Calculated properties

When an O atom (bonded to 1 In, 1 Ga and 1 Zn; 2.63 Å from the defect) at interstitial H (charge -1; as a hydroxyl; nearest metals In at 2.6 Å, Zn at 2.6 Å, Ga at 2.7 Å, In at 2.7 Å and In at 2.7 Å) in InGaZnO4 with an amorphous structure is calculated with r2SCAN (remark: not checked against measurements; a learned potential made the glass; metals trap two of the electrons, and in HSE06 such forms are almost never as stable as charge +1; without the cell's charged background, about 0.2 eV higher per unit of positive charge; with the core hole its sign may differ), the initial-state oxygen 1s core-electron binding energy minus its mean value in the film without defects is -0.27 eV and the initial-state contribution to the O 1s binding energy shift, referenced to the same atom with no defect present is -0.23 eV.